Computed values

crystal & space group & system & method & remark & result \\
\hline
*CHCHCH decomposition to *C2H2 + *CH over the Ni/Si-terminated (010) facet of NiSi (lattice constants b < a < c) & - & - & RPBE//rev-vdW-DF2 & not checked against measurements & reaction energy for separately adsorbed reactants and products -0.09 eV \\
formation of CH4* and Al* from Al(CH3)* and H* on Rh(100) & - & - & harmonic transition-state theory on RPBE//rev-vdW-DF2 & - & base-10 logarithm of the per-site forward rate constant in s⁻¹ at 200 °C and unit coverages -3.3; base-10 logarithm of the per-site forward rate constant in s⁻¹ at 300 °C and unit coverages -0.5; base-10 logarithm of the per-site forward rate constant in s⁻¹ at 400 °C and unit coverages 1.5; log10 of the site-normalized backward rate constant in s⁻¹ at unit coverages, 300 °C 2.2 \\
amorphous Ga2O3 & - & O atom (bonded to 3 Ga; 3.70 Å from the defect) at interstitial H (charge -1; as H on metal; nearest metals Ga at 1.5 Å, Ga at 2.6 Å, Ga at 2.6 Å, Ga at 2.7 Å and Ga at 3.4 Å) & r²SCAN & such values missed their lab check; a learned potential made the glass; usually not the lowest form at this charge & C_Q(¹⁷O) 4.51 MHz; quadrupolar asymmetry parameter η_Q 0.62 \\
intermediate of the gas-phase reaction MoH2Cp2 + Si(CH3)(OSiH3)3 → MoH2(CH3)Cp + Si(OSiH3)3(cyclo[CHCHCHCHCH]) & - & singlet, whose only reacting bonds are the old Mo-C and the new Mo-C; second reactant: a molecular model of a methyl; surface modeled: a low-k organosilicate & ωB97X-D3(BJ) & - & entropy relative to the separated reactants at 298 K and 1 bar -198.1 J/(mol K); internuclear distance R(Mo–Si) of the additional bond between the two reactant fragments 2.45 Å; Mo-Si Mayer bond order (extra bond between the reactants) 0.82; internuclear distance R(H–Si) of the additional bond between the two reactant fragments 1.81 Å; H-Si Mayer bond order (extra bond between the reactants) 0.32; Hirshfeld fragment charge (first reactant) 0.33 e \\
amorphous oxide with a metal composition of In:Ga:Zn = 1:4:1 & - & Zn atom (bonded to 4 O at 1.90 to 2.00 Å), sample 5, generated by quenching, no defect introduced & HSE06 on r2SCAN geometries & such values missed their lab check; a learned potential made the glass & ⁶⁷Zn NQCC (C_Q) -13.8 MHz \\
HfZrO4 & Pc & La on Zr's site next to W on Hf's site, polar orthorhombic phase, Hf and Zr in alternate (001) planes, charge +1, atom: O with 1 W at 1.88 Å, 1 Zr at 2.19 Å and 1 La at 2.28 Å, 1.9 Å from the defect & r2SCAN ΔSCF & such values missed their lab check & O 1s core-level shift relative to the same site in the perfect crystal 0.65 eV; O 1s binding energy minus its site-averaged value in the defect-free lattice 0.43 eV; initial-state O 1s binding-energy shift with respect to the corresponding site in the pristine crystal 0.81 eV; screening contribution to the O 1s binding-energy shift with respect to the corresponding site in the pristine crystal -0.16 eV \\
rhombohedral perovskite lanthanum aluminate & - & Mg–Hf defect pair (Mg_{Al}–Hf_{Al}), charge 0, atom: Hf with 6 O at 1.98 to 2.03 Å, part of the defect & r2SCAN ΔSCF & such values missed their lab check, which had only other elements; the frozen core may make Hf's shifts 10 to 20% too large & Hf 4f core-level binding energy shift relative to substitutional Hf on the Al site in charge state +1 -0.22 eV; Hf 4f initial-state CLS vs. Hf_Al (q = +1) -0.22 eV; final-state component of the Hf 4f CLS (vs. Hf_Al with q = +1) 0.00 eV \\
HfSiO4 & I41/amd & N on O's site next to P on Si's site, charge +1, spin 1/2, about Cs symmetry, nucleus: Hf with 7 O at 2.07 to 2.29 Å and 1 N at 2.24 Å, 2.24 Å from the atom with the most spin & PBEsol on HSE06 geometries & the isotropic part lacks core polarization & isotropic hyperfine coupling constant of ¹⁷⁷Hf -15.7 MHz; ¹⁷⁷Hf dipolar HFC A_dip (A∥ = A_iso + 2A_dip) -0.87 MHz \\